Calculations on a surface Hf atom (bonded to 6 O, and to O of the adsorbate; 0.9 Å below the adsorbate-free surface's top heavy atom; one of 3 alike) beside intact adsorbed Mo(CO)6 on clean monoclinic HfO2(-111) surface (coverage 0.76 per nm²) with r2SCAN ΔSCF on r2SCAN+rVV10 geometries (remark: its lab check passed, but had no case like this; its calibration, in a metal, may not carry over; less sure for a transition metal in a compound) yield a Hf 4f7/2 core-electron binding energy (CEBE) from the adsorbate-free substrate's vacuum level on a scale anchored to one measured line of 21.63 eV.
Calculations on a Hf atom (in Cl3H2HfO3Si; bonded to O and 3 Cl, and to O of the surface) of the adsorbed product of the step Si-O-H* + HfCl4 → Si-O-HfCl3* + HCl (earlier: SiCl4 binds at O-H and loses Cl as HCl, then H2O replaces the grafted group's Cl with OH, releasing HCl (three times)) on (101) surface of α-cristobalite SiO2 with a single-silanol density of 4.9 nm⁻² (coverage 0.61 per nm²) with HSE06 ΔSCF on r2SCAN+rVV10 geometries (remark: its lab check passed, but had no case like this; its calibration, in a metal, may not carry over; the product may have lower forms; less sure for a transition metal in a compound) yield a Hf 4f7/2 core-electron binding energy (CEBE) from the adsorbate-free substrate's vacuum level on a scale anchored to one measured line of 23.06 eV.
Calculations on a Hf atom (bonded to 4 I, and to N of the surface) of intact adsorbed HfI4 on bare TiN(100) (coverage 0.86 per nm²) with PBEsol ΔSCF on r2SCAN+rVV10 geometries (remark: its lab check passed, but had no case like this; its calibration, in a metal, may not carry over; less sure for a transition metal in a compound) yield a Hf 4f7/2 core-level binding energy relative to EF (calibrated against one experimental peak) of 15.50 eV.
With PBEsol ΔSCF on r2SCAN+rVV10 geometries, we obtain for a Hf atom (in C6H18HfN3; bonded to 3 N, and to 3 Ru of the surface) of the adsorbed product of the step Hf(NMe2)4 → Hf(NMe2)3* + NMe2* on clean Ru(0001) surface (coverage 0.99 per nm²) (remark: its lab check passed, but had no case like this; its calibration, in a metal, may not carry over; the product may have lower forms; less sure for a transition metal in a compound) a Hf 4f7/2 core-level binding energy relative to EF (calibrated against one experimental peak) of 14.70 eV.
Calculations on a Hf atom (bonded to 4 O, and to 2 O of the surface) of intact adsorbed Hf(OMe)4 on Mo(110), with half a layer of O in threefold hollows (2×1) (coverage 0.89 per nm²) with r2SCAN ΔSCF on r2SCAN+rVV10 geometries (remark: its lab check passed, but had no case like this; its calibration, in a metal, may not carry over; less sure for a transition metal in a compound) yield a Hf 4f7/2 core-level binding energy relative to EF (calibrated against one experimental peak) of 16.26 eV.
With HSE06 ΔSCF on r2SCAN+rVV10 geometries, we obtain for a Hf atom (in HfI3; bonded to 3 I, and to 3 N of the surface) of reacted HfI4 (split into HfI3 (on N) and I (on Si)) on amorphous Si3N4 with 4.3 NH2 and 4.3 NH per nm² (coverage 0.86 per nm²) (remark: its lab check passed, but had no case like this; one small patch, and a learned potential made the glass; the surface is metastable, as it has a lower form; its calibration, in a metal, may not carry over; other products may be lower; less sure for a transition metal in a compound) a Hf 4f7/2 core-electron binding energy (CEBE) from the adsorbate-free substrate's vacuum level on a scale anchored to one measured line of 20.34 eV.